lead zirconate [Pbam, No. 55], tantalum atom occupying a zirconium lattice site (TaZr) by r2SCAN (remark: this charge state isn't settled) => nearest-neighbour Ta–O distance, charge state +1 1.94 Å, magnitude of the Ta displacement from its lattice site for defect charge +1 0.01 Å, nearest-neighbour Ta–O distance, charge state -4 1.98 Å, magnitude of the Ta displacement from its lattice site for defect charge -4 0.20 Å
hexagonal boron nitride, nitrogen-hydrogen pair (N_B–H_i), at the measured lattice, charge -2, spin 1/2, about C1 symmetry, nucleus: N with 3 B at 1.42 to 1.53 Å, 2.49 Å from the atom with the most spin by r2SCAN on HSE06 geometries => ¹⁴N quadrupole coupling constant e²qQ/h -0.53 MHz, integrated spin magnetization in the atom's Voronoi volume 0.019 electrons
bixbyite indium oxide [Ia-3, No. 206], molybdenum atom occupying an indium lattice site (MoIn), In site of C2 symmetry, charge state +2, 1 unpaired electrons, carrier scattering excluded, 1×10^20 cm^-3 defects by r2SCAN + T-matrix and Boltzmann transport (remark: this method missed its lab check on dopants that give free carriers; leaves out scattering by the defect's spin or reorientation) => average phonon-defect scattering rate at 0.5 THz due to the mass difference only 0.00042 ns⁻¹, average phonon-defect scattering rate at 1 THz due to the mass difference only 0.0067 ns⁻¹, average phonon-defect scattering rate at 1.5 THz due to the mass difference only 0.036 ns⁻¹, average phonon-defect scattering rate at 2 THz due to the mass difference only 0.12 ns⁻¹, average phonon-defect scattering rate at 3 THz due to the mass difference only 0.86 ns⁻¹, average phonon-defect scattering rate at 4 THz due to the mass difference only 3.3 ns⁻¹
α-quartz germanium dioxide, hafnium-hydrogen pair (Hf_Ge–H_i), q = +1 by r2SCAN => QTAIM charge of a single O atom 0.9 Å away from the defect centre -1.34 e, QTAIM charge of a single O atom 2.3 Å away from the defect centre -1.24 e, QTAIM charge of a single Ge atom 2.6 Å away from the defect centre 2.50 e, ⟨q_Bader⟩ over 4 O atoms at 2.9 Å from the defect centre -1.26 e, QTAIM charge of a single O atom 3.0 Å away from the defect centre -1.27 e, QTAIM charge of a single O atom 3.2 Å away from the defect centre -1.24 e
amorphous In-Ga oxide (In:Ga = 1:5), Ga atom (bonded to 4 O at 1.82 to 1.87 Å) (the 2nd highest in coupling of 3 such), defect-free, quenched sample 4 by LAK on r2SCAN geometries (remark: such values missed their lab check; a learned potential made the glass) => ⁷¹Ga QCC (C_Q) 16.3 MHz
a-In–Ga–Zn–O with cation ratio In:Ga:Zn = 1:3:2, In atom (bonded to 6 O; 3.80 Å from the defect) at an O vacancy (charge +2; the missing O was bonded to 1 In, 2 Ga and 1 Zn; nearest metals In at 2.1 Å, Zn at 2.3 Å, Ga at 2.4 Å, Ga at 2.4 Å and In at 2.8 Å) by r2SCAN (remark: not checked against measurements; a learned potential made the glass; without the cell's charged background, about 0.2 eV higher per unit of positive charge; with the core hole its sign may differ) => initial-state ΔBE(In 1s) vs. the In mean in the defect-free film -0.08 eV, initial-state In 1s core-level binding energy shift relative to the same atom in the defect-free structure 0.05 eV
the gas-phase ion-pair formation e⁻ + Mo(NMe2)2 → Mo(NMe2)⁻ + NMe2⁺ (rearranged) + e⁻ by B2GP-PLYP-D3(BJ)//ωB97X-D3(BJ) (remark: not checked against measurements; spin-contaminated) => reaction threshold energy from thermochemistry at 0 K 8.54 eV
V_N defect in the interface region of a-Al2O3 on a-Si3N4, z = 3.1 Å into a-Si3N4 (z = 0 at interface 2), bonding neighbors: 3 Si by HISS (remark: one site in one model; a metastable level in HSE06; the same calculation in HSE06 missed its lab check) => (0/-1) charge transition level above the a-Si3N4 VBM 2.77 eV
Si DB (three Si back bonds) with the DB atom replaced by P near the Al2O3/Si(001) interface, 0.6 Å inside the Si from interface 2, where its bottom (001) surface meets Al2O3 by HSE06 (remark: one site in one model; shallow levels aren't counted) => stable defect charge state q from VBM to CBM of Si 0.00 e
wurtzite AlN [P63mc], B on Al's site next to Y on Al's site, charge -1, spin 1/2, about Cs symmetry, nucleus: B with 3 N at 1.52 to 1.59 Å and 2 Al at 2.38 to 2.39 Å, part of the defect and with the most spin by HSE06 (remark: in a test radical the isotropic part was over 25% off the all-electron value) => isotropic ¹¹B hyperfine coupling constant 82.5 MHz, ¹¹B anisotropic hyperfine constant b (A∥ = a + 2b) 30.9 MHz
rhombohedral lanthanum aluminate, rhodium atom occupying an aluminum lattice site (RhAl) by HSE06 (remark: less sure for a partly filled d or f shell; r2SCAN misplaces the host's 4f levels; the host's gap may be too narrow) => E(2+/1+) - E_VBM 0.70 eV, E_CBM - E(2+/1+) 4.78 eV, E(1+/0) - E_VBM 1.45 eV, E_CBM - E(1+/0) 4.03 eV, E(0/1-) - E_VBM 4.48 eV, E_CBM - E(0/1-) 1.00 eV
AlN with dual cation substitution by Zn (16.7%) and Ti (16.7%) in the layered-hexagonal (h-BN-type) phase, layers held planar, film constrained in plane to the (0001) net of the wurtzite phase, equibiaxial strain +1%, alloy modeled by one Al32Zn8Ti8N48 SQS by r2SCAN (remark: not checked against measurements) => lattice constant a 3.200 Å, c-axis lattice parameter 4.472 Å
3C-SiC [F-43m], Cu on Si's site, 3C polytype, charge 0, spin 3/2, about Td symmetry, nucleus: Si with 4 C at 1.88 to 1.89 Å, 6.17 Å from the atom with the most spin, mean of 12 alike by PBEsol on HSE06 geometries => integrated spin magnetization in the atom's Voronoi volume 0.004 electrons
Si dangling bond (backed by three O) with added O near the interface of SiO2 on Si0.75Ge0.25(110) strained to Si, in the amorphous SiO2, 4.3 Å away from interface 2 by HISS (remark: one site in one model; the site was built around H, so may be tight; a lower structure may be missing; not checked against measurements) => energy gain on capture of a free O atom (positive if bound) without change of the charge state 0 5.04 eV, energy gain on capture of a free O atom (positive if bound) without change of the charge state -1 7.15 eV, O binding energy Eb (free-atom reference, EF at the Si0.75Ge0.25 VBM, positive = bound) 4.27 eV, energy gain on capture of a neutral O atom from vacuum (Fermi level at the centre of the Si0.75Ge0.25 gap, positive if exothermic) 5.42 eV, Eb vs. free O atom (EF = Ec of Si0.75Ge0.25, > 0 if bound) 6.21 eV
ordered Ga0.75Al0.25P [P-43m, No. 215], interstitial cobalt atom (Co_i), alloy with an ordered atomic arrangement by r2SCAN with HSE06 band edges (remark: a lower state may be missing; such peaks were too low in GaN) => photoluminescence peak energy for radiative recombination of a valence-band hole with the defect in charge state 0 1.19 eV
amorphous Si2N2O with surface concentrations [NH2] = 1.7 nm⁻², [OH] = 3.4 nm⁻² and [NH] = 3.4 nm⁻², etch step (*N)(*O)2Si(OH) + H2O(g) → (*O)2Si(OH)2 + *NH (H2O breaking the Si-N back bond, with a neighbouring group of the surface as the proton's relay), Si site, reactant r(Si-O) = 1.62, 1.63, 1.63 Å and r(Si-N) = 1.71 Å, rupture of the 1.71 Å bond, A_cell = 1.18 nm² by RPBE//r2SCAN+rVV10 (remark: not checked against measurements; its edge-sharing tetrahedra may be unusually reactive; one patch of a glass that a learned potential made; one site of one small amorphous model; the surface is metastable, as it has a lower form) => E_rxn (product minus isolated reactants) 0.43 eV
amorphous Ga2O3, O atom (bonded to 2 Ga; 3.69 Å from the defect) at an O vacancy (charge 0; the missing O was bonded to 3 Ga; nearest metals Ga at 2.1 Å, Ga at 2.1 Å, Ga at 2.3 Å, Ga at 3.0 Å and Ga at 3.2 Å) by r2SCAN (remark: not checked against measurements; a learned potential made the glass; with the core hole its sign may differ) => initial-state ΔBE(O 1s) vs. the O mean in the defect-free film -1.26 eV, initial-state O 1s core-level binding energy shift relative to the same atom in the defect-free structure -0.18 eV
amorphous InZnO_x (In/Zn = 5/1), O atom (bonded to 3 In and 1 Zn; 2.98 Å from the defect) at an O vacancy holding two H (charge 0; as two H on metals; the missing O was bonded to 3 In; nearest metals In at 2.0 Å, In at 2.1 Å, In at 2.2 Å, In at 3.3 Å and Zn at 3.3 Å) by r2SCAN (remark: such values missed their lab check; a learned potential made the glass) => ¹⁷O QCC (C_Q) -2.06 MHz, electric-field-gradient (EFG) asymmetry η 0.76
bismuth adatom on osmium (0001) by transition-state theory on PBEsol with r2SCAN+rVV10's prefactor (remark: the same calculation in r2SCAN+rVV10 missed its lab check on barriers) => surface-diffusion hop rate per path, lowest-barrier direction, 25 °C 4.1e+09 s⁻¹, surface-diffusion hop rate per path, lowest-barrier direction, 100 °C 1.3e+10 s⁻¹, surface-diffusion hop rate per path, lowest-barrier direction, 250 °C 4.7e+10 s⁻¹
(111)-oriented cadmium sulfide surface [F-43m, No. 216], stepped cleavage, slab 20.4 Å thick, in-plane lattice vectors of 8.31 and 8.31 Å at 60° to each other, cadmium atom 1.60 Å deeper than the top atom of one face by r2SCAN (remark: may depend on the slab's thickness) => net Bader charge 0.99 e, shortest cadmium-sulfur distance 2.574 Å
hydroxylated wurtzite ZnO(0001), with 5.6 bridging OH per nm², C atom (in C2H5; bonded to 3 H and C) of reacted AlEt3 (split into C4H10Al (on O) and C2H5 (on Zn)), coverage 0.92 per nm² by r2SCAN on r2SCAN+rVV10 geometries (remark: the slab has an unscreened polarization field; other products may be lower) => Bader charge on C in the ground state -0.01 e, final-state Bader charge of C, including the core-hole charge -1.09 e, gain in QTAIM electron population of the adsorbate due to the core hole (exaggerates the charge transfer) 0.20
gas-phase reaction Ta(OH)2I3 + H2O → Ta(OH)3I2 + HI by transition-state theory with Eckart tunneling on ωB97M-V//ωB97X-D3(BJ) (remark: this method missed its lab check on rates; overstated, as the saddle lies below the reactants) => common logarithm of the limiting high-pressure reaction probability per collision at 100 °C -3.8, common logarithm of the limiting high-pressure reaction probability per collision at 200 °C -4.1, common logarithm of the limiting high-pressure reaction probability per collision at 300 °C -4.3, common logarithm of the limiting high-pressure reaction probability per collision at 400 °C -4.4
isolated Ag atom dissolved in a-SiOC (9% C, no H), charge state q = -1, electron chemical potential at midgap, average over the cells' most stable sites by PBEsol on r2SCAN geometries (remark: not checked against measurements; the glass is a bond-switching model) => solution energy referenced to bulk Ag 3.00 eV, solution energy referenced to the isolated Ag atom -0.09 eV
amorphous Si3N4 with 4.3 NH2 and 4.3 NH per nm², etch step (*N)SiF3 + HF(g) + NH3(g) → *NH + NH3(g) + SiF4(g) (HF breaking the last Si-N back bond, with NH3 as the proton's relay; once the site has reacted with 2 HF), at the Si that starts bonded to F at 1.58, F at 1.58, F at 1.58 and N at 1.67 Å, whose 1.67 Å bond breaks, 1.16 nm² cell by r2SCAN+rVV10 (remark: its edge-sharing tetrahedra may be unusually reactive; one patch of a glass that a learned potential made; one site of one small amorphous model; the surface is metastable, as it has a lower form) => zero-point correction ΔE_ZPE to the energy of reaction from isolated reactants to isolated products 0.08 eV
hydroxylated hexagonal La2O3(0001), with 10.0 OH per nm², C atom (in C9H24N3Zr; bonded to 3 H and N; one of 3 alike) of the adsorbed product of the step O-H* + Zr(NEtMe)4 → O-Zr(NEtMe)3* + HNEtMe, coverage 0.83 per nm² by r2SCAN ΔSCF on r2SCAN+rVV10 geometries (remark: its lab check passed, but had no case like this; one of several forms of this termination; the surface is metastable, as it has a lower form; the product may have lower forms; a little less sure, as it converged slowly) => C 1s core-level binding energy (CLBE, from the surface's pre-adsorption vacuum level, aligned to one measured peak) 289.31 eV
substitutional Nb atom in the top layer of Rh(100) by BEEF-vdW on rescaled rev-vdW-DF2 geometries (remark: the same calculation in rev-vdW-DF2 missed its lab check on pure metals) => substitutional energy of Nb at the Rh site (μ_Nb and μ_Rh from the pure solids) -1.23 eV, solute segregation energy (zero at the corresponding site 3.7 Å deep, negative where this site is more stable) 0.43 eV
aqueous-phase reaction of HF2⁻ with Si(SiH3)F2-SiH3 (Si cluster model) that breaks the Si-Si bond, no explicit water beyond the model, etchant concentration 1 mol·L⁻¹, associative mechanism by ωB97M-V/C-PCM//B3LYP-D4 (remark: this method missed its lab check; no saddle was found, so a constrained structure stands in for it; in ωB97M-V/SMD it lies below a neighboring minimum, so is no barrier from that side; with so few waters the separated reactants lie too high, so the etchant seems too reactive) => Gibbs free energy of the first transition state (Si-F bond formation) relative to the separated reactants at 25 °C 20.5 kJ mol⁻¹
zinc telluride [F-43m, No. 216], germanium atom occupying a zinc lattice site (GeZn), uncharged by PBEsol (remark: from a small supercell, whose images affect the defect strongly) => Ge-Te bond length (4 nearest Te atoms) 2.83 Å, longitudinal force constant ΦL(Ge–Te) for the 4 Te atoms nearest to Ge 3.8 eV/Å²
aminated monoclinic HfO2(001), with 3.8 bridging NH2 and 3.8 bridging OH per nm², C atom (bonded to 3 H and N; one of 8 alike) of intact adsorbed Hf(NMe2)4, coverage 0.95 per nm² by r2SCAN ΔSCF on r2SCAN+rVV10 geometries (remark: not checked against measurements; the surface is metastable, as it has a lower form; at best metastable, as a reacted form is lower) => core-level C 1s binding-energy shift relative to C bonded to 3 H and N in gaseous Hf(NMe2)4, a mean over 8 such atoms -1.45 eV, initial-state component of the C 1s core-level shift (CLS) with respect to C bonded to 3 H and N in the free Hf(NMe2)4 molecule, averaged over the 8 such atoms -0.34 eV, screening (final-state) component of the C 1s XPS shift relative to the 8-atom average for C bonded to 3 H and N in free Hf[N(CH3)2]4 molecules -1.11 eV
α-cristobalite SiO2(101) with 4.9 F per nm², after adding 3.7 HF per nm², recoil ejection of SiF2(OH) from the surface, single trajectory, recoil energy 13.49 eV, whole SiF2(OH) group kicked along the outward surface normal, 1 Si–O bond to the surface, group's Si atom 1.03 Å below the topmost atom, 1.63 nm² cell, 0 K by r2SCAN molecular dynamics => potential energy change at 10.3 fs 1.89 eV, potential energy change at 20.8 fs 3.71 eV, potential energy change at 32.06 fs 5.54 eV, potential energy change at 46.43 fs 7.75 eV, potential energy change at 65.93 fs 9.70 eV, potential energy change at 91.43 fs 10.71 eV
Ru(0001) with a quarter monolayer of atomic oxygen adsorbed at hcp hollows in a (2×2) arrangement, O atom (bonded to C; one of 3 alike) of intact adsorbed Cr(CO)6, coverage 0.99 × 10¹⁴ cm⁻² by r2SCAN ΔSCF on r2SCAN+rVV10 geometries (remark: not checked against measurements; at best metastable, as a reacted form is lower) => ΔBE(O 1s) vs. O bonded to C in Cr(CO)6(g) (adsorbate-free surface work function Φ added) -1.76 eV, O 1s BE shift, initial-state part (adsorbate-free surface WF added, reference: O bonded to C in gas-phase Cr(CO)6) 0.42 eV, electronic relaxation part of the work-function-corrected oxygen 1s XPS shift vs. O attached to C in Cr(CO)6 vapour (Φ of the adsorbate-free surface added) -2.18 eV
InP (F-43m) with Hf replacing 3.12% of the In atoms (6.1×10²⁰ cm⁻³), non-SOC calculation, ordered array of charge-neutral dopants, undoped r2SCAN+rVV10 cell parameters by LAK on r2SCAN geometries (remark: not checked against measurements; dopant states pin the Fermi level, so the carrier count is an estimate) => minority-channel Hf d-level centroid in the conduction band, E − E_VBM 2.54 eV, minority-spin Hf d conduction-band level bottom above the VBM 2.36 eV, E_top(Hf d, minority spin, in CB) − E_VBM 2.87 eV, filling of the minority-spin CB level with Hf d character 0.0 %, share on Hf of the minority-spin Hf d level in the conduction band 39 %